NPtV₂ (P6₃/mmc); r2SCAN; absorption cross section per unit volume of a small sphere in water from 400 to 700 nm: 12 μm²/μm³; absorption cross section per unit volume of a small sphere in water from 700 to 1350 nm: 3.7 μm²/μm³
Ca₂MnSe₃ (Cmcm); r2SCAN+rVV10; volume: 25.0 A^3/atom
CsRe(PO4)2 (P-3); HSE06; calculated band gap: 1.59 eV
LaPd8 (I4/mmm); r2SCAN; interband ε_2 at 3 eV: 11; interband ε_2 at 5 eV: 8.5
CsF₉V₃ (P6/mmm); r2SCAN+U; V–F nearest-neighbor distance: 1.96 Å; Cs–F nearest-neighbor distance: 3.30 Å
Ni₂Sc (Fd3̄m); r2SCAN; free-carrier plasma frequency: 3.40 eV; rms Fermi velocity ⟨v_F²⟩^(1/2): 3.08 ×10⁵ m/s; ρ·λ: 14.2 ×10⁻¹⁶ Ω m²
Al₅CoY (P4/mmm); r2SCAN; reflectivity at 450 nm: 54 %; reflectivity at 550 nm: 48 %; reflectivity at 633 nm: 49 %; reflectivity at 650 nm: 50 %
Y3ZnC (Pm-3m); r2SCAN; absorption cross section per unit volume of a small sphere in water from 400 to 700 nm: 13 μm²/μm³; absorption cross section per unit volume of a small sphere in water from 700 to 1350 nm: 6.9 μm²/μm³
AlRh₂Zr (Fm3̄m); r2SCAN; interband ε_2 at 0.5 eV: 8.6; interband ε_2 at 0.75 eV: 14; interband ε_2 at 1 eV: 24; interband ε_2 at 1.25 eV: 23; interband ε_2 at 1.5 eV: 15; interband ε_2 at 2 eV: 13
BaGa₄Mg (P6/mmm); r2SCAN; interband ε_2 at 0.5 eV: 44; interband ε_2 at 0.75 eV: 31; interband ε_2 at 1 eV: 27; interband ε_2 at 1.25 eV: 25; interband ε_2 at 1.5 eV: 24; interband ε_2 at 2 eV: 20
K₂NpScTe₄ (P2/m); r2SCAN+rVV10; formation enthalpy: -1.44 eV atom⁻¹
CaVSb2O8 (Cmmm); r2SCAN+U; mean combined spin moment of each V atom and the polarization it induces: 1 μ_B
BCoCr (Pnma); r2SCAN; Co–B nearest-neighbor distance: 2.01 Å; Cr–B nearest-neighbor distance: 2.31 Å
K3CdNi2F9 (P-3m1); r2SCAN+U; EFG V_zz (Cd): -1.67 ×10²¹ V/m²; Cd quadrupolar asymmetry parameter η_Q: 0.00; EFG V_zz (Ni): 0.026 ×10²¹ V/m²; Ni quadrupolar asymmetry parameter η_Q: 0.00; magnitude of the Ni quadrupole coupling constant: 0.100 MHz; max. NQR freq. (Ni): 0.050 MHz
CdFH (Fmmm); r2SCAN+rVV10 shifted to the HSE06 gap; refractive index at 589 nm for light polarized along a: 2.30; n_b(589 nm): 1.98; refractive index n_c at 589 nm: 1.94
MnMoRh₂ (I4/mmm); r2SCAN; avg. Bader charge (Mo): 0.73 e; avg. Bader charge (Mn): 0.67 e; avg. Bader charge (Rh): -0.70 e
Ga₂S₂Te₂Zn (C2); HSE06; calculated band gap: 1.77 eV
SiTeTi (P4/nmm); r2SCAN+rVV10; EFG V_zz (Ti): 0.15 ×10²¹ V/m²; Ti quadrupolar asymmetry parameter η_Q: 0.00; magnitude of the Ti quadrupole coupling constant: 0.894 MHz; max. NQR freq. (Ti): 0.192 MHz; EFG V_zz (Si): -4.70 ×10²¹ V/m²; Si quadrupolar asymmetry parameter η_Q: 0.00
Al₂S₆Zn₃ (R3); r2SCAN; avg. Bader charge (Zn): 0.96 e; avg. Bader charge (Al): 2.35 e; avg. Bader charge (S): -1.26 e
Ba₃BiIn (C2/m); r2SCAN+rVV10; volume: 42.0 A^3/atom
AsClEuO₂ (P2₁/m); r2SCAN+U; mean combined spin moment of each Eu atom and the polarization it induces: 6.99 μ_B
Ba₃Rb₂S₆U (C2/m); r2SCAN+rVV10 shifted to the HSE06 gap; long-wavelength limit of the optical refractive index n_∞: 2.02; electronic dielectric constant: 4.08; real refractive index (589 nm): 2.08; Δn(λ → ∞): 0.044; Δn(589 nm): 0.058; V-number: 21
S₄Sc₃ (C2/m); r2SCAN; average volume of scandium atoms by Bader partitioning: 10.2 Å^3; average volume of sulfur atoms by Bader partitioning: 27.6 Å^3
KSnO2 (P-1); r2SCAN shifted to the HSE06 gap; long-wavelength limit of the optical refractive index n_∞: 1.91; electronic dielectric constant: 3.64; real refractive index (589 nm): 1.98; Δn(λ → ∞): 0.087; Δn(589 nm): 0.095; V-number: 17
BCa₂Rh₂ (C2/c); r2SCAN; 4d orbital population per Rh atom (occupied states): 8.6; occupied Rh 4d band center relative to the Fermi level: -2.54 eV; 2p orbital population per B atom (occupied states): 2.4; occupied B 2p band center relative to the Fermi level: -3.89 eV
Mn₃Ni₂₀P₆ (Fm3̄m); r2SCAN; volume: 11.3 A^3/atom
Sc₃Zn (Imma); r2SCAN; formation enthalpy: -0.16 eV atom⁻¹
Ir₅Sr₂Zn₁₂ (R3̄m); r2SCAN; Ir-projected spin moment magnitude from a calculation with spin-orbit coupling: 0.00 μ_B; net μ_spin (SOC): 0.00 μB per formula unit
Co₂Sb₂VY (Pmn2₁); r2SCAN; hole effective mass along the c axis: 1.7 m₀; m_h* along a: 2.6 m₀; m_h* (∥ b): 5.0 m₀
Co₃GeZr₂ (R3̄m); r2SCAN; volume: 14.0 A^3/atom
Y2Pd3ZnGe4 (P-4m2); r2SCAN; average volume of yttrium atoms by Bader partitioning: 16.0 Å^3; average volume of palladium atoms by Bader partitioning: 20.7 Å^3; average volume of zinc atoms by Bader partitioning: 14.2 Å^3; average volume of germanium atoms by Bader partitioning: 18.5 Å^3
Ru₆Sc₅Ti (Immm), 99Ru nuclear gamma resonance (NGR) spectrum; r2SCAN; average Mössbauer isomer shift (IS) referenced to ruthenium metal: -0.09 mm/s